{"compound": "CuSrP", "space_group": "P6_3/mmc", "system": "same cell size and shape as BaCuP", "method": "HSE06", "remark": "without LO-TO splitting", "highest optical phonon frequency at Γ [cm⁻¹]": 205}